We ran binary-encounter-Bethe (BEB) theory on G0W0 levels//ωB97X-D3(BJ) on gaseous ReO3H (name: hydridotrioxorhenium) (remark: not checked against measurements) and found that its total ionisation cross section σ_ion for 15 eV electrons is 0.445 Å², its total ionisation cross section σ_ion for 20 eV electrons is 2.28 Å², its total ionisation cross section σ_ion for 30 eV electrons is 5.12 Å², its total ionisation cross section σ_ion for 50 eV electrons is 7.86 Å², its total ionisation cross section σ_ion for 70 eV electrons is 8.80 Å² and its total ionisation cross section σ_ion for 100 eV electrons is 9.04 Å².